DFT results

We ran r2SCAN on HSE06 geometries on Cl_O–Ca_Al in corundum (Al₂O₃) (charge +1, spin 1/2, about C1 symmetry, nucleus: Al with 6 O at 1.85 to 1.97 Å, 1.87 Å from the atom with the most spin) (remark: the sign means little, as η is near 1) and found that its quadrupole coupling constant CQ(²⁷Al) is -1.28 MHz.